Simulation summary

With HSE06, we obtain for rhombohedral barium strontium silicide Ba<sub>2</sub>SrSi<sub>6</sub> (R-3) (remark: doubtful: it includes the strain energy of another functional's geometry) an energy relative to the composition-weighted average of BaSi<sub>2</sub> and SrSi<sub>2</sub> in their P-3m1 forms of 3.273 meV/atom.